Calculated properties

clean Ru(0001) versus OH/NH-terminated β-Si₃N₄(0001) (6.0 and 6.0 nm⁻², respectively), initial uptake of tricarbonyl(trimethylenemethane)ruthenium after the inhibitor aniline (100 Pa; a full layer wherever it stays), precursor at 10 Pa
functional: transition-state theory on optB88-vdW//r2SCAN+rVV10 (no better than guessing on published processes)
remark: r2SCAN+rVV10 missed its lab check on sticking probabilities; first steps on ideal surfaces, not a film's selectivity; the slab has a lower form; this approach missed its lab check on selectivity; uptake on Ru(0001) may be too high; uptake on hydroxylated Si3N4 may be too low
decimal log of the ratio of uptake rates on Ru(0001) and on OH-terminated Si₃N₄ at 150 °C: 12.8